compound; symmetry; case; functional; remark; result
amorphous InGaZnO4 of low density (5.53 g/cm³); -; O atom (bonded to 1 In and 3 Zn at 1.93 to 2.22 Å), defect-free, quenched sample 7; LAK on r²SCAN geometries; "such values missed their lab check; a learned potential made the glass"; ¹⁷O quadrupolar coupling constant C_Q 1.52 MHz
aqueous reaction with reactants HF and SiH2(OH)(SbH2) and products SiH2F(OH) and SbH3; -; undissociated molecules at 1 mol/L in pure water, no explicit solvent; PBE0-D3(BJ)/SMD//B3LYP-D4; "checked against only a few measurements; the continuum hydrates HF too weakly"; reaction Gibbs energy Δ_rG at 25 °C -100.8 kJ/mol
Li atom inserted into amorphous MgSiO3; -; charge +1, Fermi level at mid-gap, mean over cells' lowest sites; DD-PBE0 on r²SCAN geometries; "not checked against measurements; a learned potential made the glass; the glass settled further in some cells"; insertion energy relative to an isolated Li atom -4.44 eV
glassy Ga2O3; -; "Ga atom (with a share of the trapped electrons; neighbours O at 1.87, 2.00, 2.02 and 2.16 Å; nearest metal Ga at 2.40 Å; 3.44 Å from the defect) at interstitial H (charge -1; as a hydroxyl; nearest metals Ga at 2.5 Å, Ga at 2.5 Å, Ga at 2.6 Å, Ga at 2.7 Å and Ga at 2.7 Å)"; LAK on r²SCAN geometries; "such values missed their lab check; a learned potential made the glass; metals trap two of the electrons, and in HSE06 such forms are almost never as stable as charge +1; includes a lasting rearrangement of the glass"; "⁷¹Ga quadrupolar coupling constant C_Q -42.5 MHz; η_Q 0.30"
ZnEt2 adsorbed on bare Si0.5Ge0.5(100), with buckled dimers (p(2×2)); -; coverage 0.82 per nm², intact; rev-vdW-DF2//r²SCAN+rVV10; "the same calculation in r2SCAN+rVV10 missed its lab check; one random arrangement of the alloy; at best metastable, as a reacted form is lower in r2SCAN+rVV10"; ΔE_ads (negative means binding) -0.69 eV
SnP; I4mm; (101) top surface, current in that plane and perpendicular to [010], single crystal with fully diffuse surfaces; r²SCAN + a Boltzmann size-effect model; "not checked against measurements; its bulk resistivity comes from a calculation that missed its lab check"; "295 K resistivity of a 5 nm-thick film 108 micro-ohm cm; 295 K resistivity of a 10 nm-thick film 73.6 micro-ohm cm; 295 K resistivity of a 20 nm-thick film 55.3 micro-ohm cm"
bare cobalt(0001); -; "reaction MoCl5 → MoCl4* + Cl* at a full inhibitor layer of acetylacetone (enol) (bound by Hacac → C5H7O2* + ½ H2; 2.7 per nm²), less one molecule per cell,, 1.47 nm² cell"; optB88-vdW//r²SCAN+rVV10; not checked against measurements; "E_TS − E(separated reactants) -3.08 eV; transition-state energy relative to the adsorbed state 1.24 eV; E(adsorbed products) − E(separated reactants) -3.37 eV"
layered hexagonal (held flat) AlN with Zr on 6.25% of the cation sites and compensating vacancies on 2.08% of the cation sites; -; stress-free, one quasi-random Al44Zr3N48 cell; HSE06 on r²SCAN+rVV10 geometries; not checked against measurements; relative energy (wurtzite phase = 0) 152.7 meV per formula unit
3C-SiC; F-43m; Au on C's site, charge +3, no free-carrier scattering, 1e20 defects/cm³; r²SCAN + T-matrix and Boltzmann transport; "this method missed its lab check on dopants that give free carriers; the defect's scattering is probably a little low"; "drop in κ_lat at T = 300 K 68 %; excess thermal resistivity at 300 K 4.3 m K/kW"
SiBr4 precursor or gas species adsorbed on hydroxylated anatase TiO2(001), terminal OH site density 4.7/nm²; -; coverage 0.78 per nm², intact; r²SCAN+rVV10; "not checked against measurements; the real surface's reconstruction is left out"; ΔE_ads (negative means binding) -0.65 eV
the third transition state in the aqueous cleavage of the Si-O bond of SiH3-OSiH3 (a cluster model of hydrogen silsesquioxane) by acid hydrolysis with H3O⁺; -; "3 further explicit waters, etchant at 1 mol/L, associative path; at this point: Si-O breaks and H transfer"; ωB97M-V/SMD//B3LYP-D4; -; "Wiberg bond index (WBI) for the Si-O bond to the departing group 0.24; q_IAO(central Si) 0.98 e; net atomic charge of the leaving O from IAO population analysis -0.86 e"
amorphous In-Zn-O with In:Zn = 2:1; -; "Zn atom (neighbours O at 1.86, 1.98, 2.03 and 2.15 Å; H at 1.75 Å; nearest metal Zn at 3.04 Å; 1.75 Å from the defect) at interstitial H (charge 0; as H on metal; nearest metals Zn at 1.7 Å, In at 2.1 Å, Zn at 3.0 Å, Zn at 3.3 Å and In at 3.4 Å)"; HSE06 on r²SCAN geometries; "a learned potential made the glass; the structure isn't a minimum in HSE06; the isotropic part lacks core polarization; this form is never the stable one in HSE06"; "isotropic HFCC of ⁶⁷Zn -82.0 MHz; ⁶⁷Zn hyperfine principal value (smallest in magnitude) -68.0 MHz; principal ⁶⁷Zn HFCC (middle in magnitude) -76.0 MHz; ⁶⁷Zn hyperfine principal value (largest in magnitude) -101 MHz"
gas-phase reaction TaCl4 → TaCl3 + Cl; -; -; PBE0-D3(BJ); a ground state's spin is unsure; "ΔH_diss(298 K) of the bond 430.7 kJ/mol; reaction entropy at a temperature of 298 K and a pressure of 1 bar 125 J/(mol K)"
wurtzite GaN; P63mc; Li on Ga's site next to Si on Ga's site, charge -1, Cs symmetry, local vibrational mode: the highest of 5 found about its light atoms, mainly a stretch of N-Si; PBEsol at r²SCAN's lattice; further local modes may be missing; vibrational frequency in the harmonic approximation 853 cm-1
a-HfO2 with an OH site density of 6.7 sites/nm²; -; "reaction O-H* + Hf(NEtMe)4 → O-Hf(NEtMe)3* + HNEtMe (Hf(NEtMe)4 = tetrakis(ethylmethylamido)hafnium) at a full inhibitor layer of acetic acid (bound by AcOH + OH* → C2H3O2* + H2O; 6.7 per nm²), less one molecule per cell,, 1.19 nm² cell"; optB88-vdW//r²SCAN+rVV10; "not checked against measurements; a surface atom is drawn up, over an unknown barrier; from a constrained structure, not a true saddle; one patch of a glass that a learned potential made; the true top may be higher"; "E_TS − E(separated reactants) -0.26 eV; ΔE_TS, inhibited minus uninhibited surface, each at its best site 1.91 eV"
MoOCl4 adsorbate on a tetragonal MoSi2(112) slab with Si termination and a pre-existing H adlayer of 7.3 atoms nm⁻²; -; 1.24 nm² cell; optB88-vdW//rev-vdW-DF2; "the same calculation in rev-vdW-DF2 missed its lab check on clean surfaces; the layer rearranges into a higher form than its reference, and a lower one may exist; the surface itself rearranges; it may split as it lands"; ΔE_ads relative to the clean surface (positive = weaker adsorption) 0.63 eV